Within rev-vdW-DF2, SiBr2Cl adsorbed on O-precovered (11.8 nm⁻²) Si-terminated Mo3Si(110) (supercell area of 1.35 nm²) (remark: this method missed its lab check on clean surfaces; the surface itself rearranges; the layer rearranges into a higher form than its reference, and a lower one may exist; the layer has a lower arrangement that the search missed) is found to have a formation energy with HCl(g), SiH4(g), HBr(g) and H2(g) as reference species of -3.24 eV and a ΔE_ads relative to the clean surface (positive = weaker adsorption) of 0.74 eV. Within r2SCAN+rVV10//rev-vdW-DF2, CH3CCHCCH3 adsorbed on the Al/Cu-terminated (101) surface of θ-CuAl2 (remark: the same calculation in rev-vdW-DF2 missed its lab check; the surface itself rearranges) is found to have a ΔE_form (ref. CH4(g) and H2(g)) of 5.49 eV. Within r2SCAN+rVV10, a single Mn adatom on Al(110) (remark: the adatom is metastable, as it's lower once it enters or rearranges the surface) is found to have a nearest Al neighbor distance at the minimum-energy binding site of 2.57 Å, a zad − z_top(clean) at the lowest-energy site of 1.16 Å and an absolute Hirshfeld spin moment of the adatom at its most stable site of 3.99 Bohr magnetons. Ta(CH3O)3 adsorbed on Al-terminated Al3Ta(110) precovered with 10.8 O per nm² (1.4 nm² cell) was studied in rev-vdW-DF2 (remark: the surface itself rearranges; the layer rearranges into a lower form than its reference), where its smallest bond length between Ta of the adsorbate and Al of the surface equals 2.78 Å, its shortest bond between an Ta atom of the adsorbate and an Ta atom of the surface equals 2.79 Å, its smallest bond length between O of the adsorbate and Al of the surface equals 1.86 Å, its longest Ta–O bond in the adsorbed species equals 2.11 Å and its longest C–O bond in the adsorbed species equals 1.44 Å.